Computed values

| Crystal | Symmetry | System | Method | Result |
|---|---|---|---|---|
| orthorhombic In$_{3}$PAsSb | Imm2 | $\mathrm{v_{In}}$ (q = 0) defect (next to 2 As and 2 P), 30-atom cell | r²SCAN | mean radial displacement of the defect's first coordination shell (positive outward) -0.205 angstrom; largest host-atom relaxation distance 0.312 angstrom |
| cubic Cs$_{2}$GeF$_{6}$(1 1 0) surface | Fm-3m | 13.0 Å film | MS2 | ionization energy 8.22 eV |
| Pt$_{2}$SnS$_{2}$Te$_{3}$Se | - | atomically thin sheet | HSE | theoretical band-gap energy 1.77 eV |
| MgZn5S2Se3Te | Pm | - | MACE-MPA-0 (machine-learned potential) | B$_{0}$ 51 GPa |